A sheet of Nb<sub>2</sub>W<sub>2</sub>O<sub>11</sub> (niobium tungsten oxide) in R-3m, #166 (number of layers: 1) was studied in rVV10, where its ionization potential (IP) equals 9.0 eV. Within DFT-HSE06, Ga substituting for Cd (site 2 of 2) in Cd2ZnSe3 in P3m1 (1 in 8) is found to have an energy of substitution of 1.2 eV. Within DFT-HSE06, a neutral W monovacancy (V<sub>W</sub>) (next to 4 Ta and 4 W) in intermetallic Ta<sub>2</sub>W<sub>3</sub> in R-3m, #166 (35 atoms per supercell) is found to have a density of electronic states g(E) within roughly 0.4 eV on either side of the Fermi level of 0.451 states/eV per atom. Within DFT-r2SCAN, Sr4MoWO8 in Cmmm is found to have a density of electronic states g(E) within roughly 0.4 eV on either side of the Fermi level of 0.251 states/eV per atom, a spin polarization near the Fermi level of -69.99 % and a maximum local spin moment of 1.909 μB. Within optB88-vdW, FeRh<sub>4</sub>ZnSnPb in I-4m2, #119 (remark: doubtful: it includes the strain energy of another functional's geometry) is found to have a heat of formation of -0.2 eV atom⁻¹. Within HISS, a (110) slab of TaMn<sub>2</sub>Si (tantalum manganese silicide) in Fm-3m, #225 (8.2 Å thick film) (remark: doubtful) is found to have a work function φ of 4.6 eV. A neutral As monovacancy (V<sub>As</sub>) (8-fold site) in BaSrZnAs<sub>2</sub> (barium strontium zinc arsenide) in Cmc2<sub>1</sub>, #36 (30-atom supercell, referenced to the pure elements) was studied in DFT-PBEsol, where its formation enthalpy equals 3.1 eV. intermetallic Ni<sub>3</sub>Fe<sub>2</sub>Cu<sub>3</sub> in Cmmm, #65 was studied in WC, where its total magnetic moment per atom equals 1.0 μB per atom. Within DFT-HSE06, Pd<sub>6</sub>Ge<sub>2</sub>As in P31m, #157 is found to have a density of electronic states g(E) within roughly 0.4 eV on either side of the Fermi level of 0.187 states/eV per atom. Within DFT-r2SCAN, FeCo<sub>8</sub>S<sub>8</sub> (iron cobalt sulfide) in Fm-3m, #225 is found to have a density of electronic states g(E) within roughly 0.4 eV on either side of the Fermi level of 0.460 states/eV per atom. W<sub>4</sub>TeS<sub>7</sub> in Pm, #6 was studied in r2SCAN+rVV10 (remark: doubtful: it includes the strain energy of another functional's geometry), where its heat of formation equals -0.7 eV atom⁻¹. Within HSE06+D3, Hf3TiSe8 in R-3m is found to have a theoretical direct gap E<sub>g</sub>,dir of 0.718 eV. Within vdW-DF2, Cu<sub>2</sub>Sn<sub>2</sub>P<sub>3</sub>Sb in C2, #5 is found to have a density of electronic states g(E) within roughly 0.4 eV on either side of the Fermi level of 0.421 states/eV per atom. Within DFT-HSE06, a (001) slab of TlHfS<sub>2</sub>Cl in P2<sub>1</sub>/m, #11 (8.4 Å thick film) is found to have a surface energy σ of 0.1 J/m². Within DFT-PBEsol, a (100) slab of intermetallic CrCoPt<sub>2</sub> in I4/mmm, #139 (3.7 Å thick film) (remark: not the ground state) is found to have a total magnetic moment per atom of 1.1 μB per atom. Within OFR2, Ta3WC3 in R3m is found to have a density of electronic states g(E) within roughly 0.4 eV on either side of the Fermi level of 0.399 states/eV per atom. The (110) surface of BaSr2Zn in P4/mmm (11.2 Å film) was studied in DFT-r2SCAN, where its mean nearest-neighbour (NN) spacing equals 3.496 Å, its vertical distance between the film's topmost and bottommost nuclei equals 9.349 Å and its min. internuclear distance equals 3.224 Å. intermetallic Co<sub>3</sub>Ga<sub>2</sub>Al<sub>2</sub> in R-3m, #166 was studied in PET-OMat-S (machine-learned potential), where its heat of formation equals -0.4 eV atom⁻¹. Within LAK, B<sub>3</sub>InSb<sub>3</sub>As in Pmm2, #25 is found to have a density of electronic states g(E) within roughly 0.4 eV on either side of the Fermi level of 0.117 states/eV per atom. Within optB88-vdW, a neutral Pb vacancy (site 1 of 3) in Pb5Sn3Te8 in Cmmm (32-atom cell, from the pure elements) (remark: doubtful: it includes the strain energy of another functional's geometry) is found to have a formation enthalpy of 1.9 eV. A Pb atom occupying an Al lattice site (Pb<sub>Al</sub>) in BeAl<sub>2</sub>SiN<sub>4</sub> in I-42m, #121 (1 in every 16 substituted) was studied in DFT-r2SCAN, where its lattice constant a equals 4.253 Å, its lattice parameter c equals 8.519 Å, its average of the 4 shortest interatomic distances from the doping site equals 2.193 Å and its relative change in mean atomic volume equals 2.413 %. Within r2SCAN+D3(BJ), a sheet of Hf<sub>2</sub>SnSSe<sub>5</sub> in Cm, #8 (number of layers: 1) is found to have a cleaving energy of 0.3 J/m². A Se atom occupying a S lattice site (Se<sub>S</sub>) in Al<sub>2</sub>SiS in I-42d, #122 (with 6.25% selenium) was studied in DFT (LDA), where its theoretical largest energy gap near the Fermi level equals 1.046 eV and its theoretical HOMO-LUMO energy gap ΔE<sub>HL</sub> equals 1.046 eV. MgBeSi<sub>2</sub>P<sub>4</sub> in I-4, #82 was studied in HSE03, where its theoretical energy band gap equals 1.8 eV.